Within DFT-r2SCAN, orthorhombic BaZn2SnGe (barium zinc tin germanide) [Imm2] is found to have a calculated VBM–CBM gap of 0.00 eV.
tetragonal Zn2SnSiP4 [I-4] was studied in DFT-PBEsol, where its electron effective mass equals 0.39 m0.